compound  symmetry  case  theory  average nearest-neighbor distance [angstrom]  film thickness t from the outermost nuclear positions [angstrom]  shortest nearest-neighbor distance [angstrom]
monoclinic ordered Ta0.6Nb0.4W(110) slab  P2/m, monoclinic  7.1 Å film  r2SCAN  2.652  6.414  2.481
pyrite-type PtO2(001) slab  -  7.4 Å film  r2SCAN  1.954  6.638  1.885